Computed values

According to rev-vdW-DF2//r2SCAN+rVV10, the etch step *CoCl2 + *Cl → CoCl3(g) (the Co is an adatom, and takes Cl from the terrace) on Co(0001) with 1.2 Cl per nm² on its terrace (0.84 nm² cell) (remark: not checked against measurements) has a reaction energy (to the adsorbed products, before desorption) of 0.34 eV.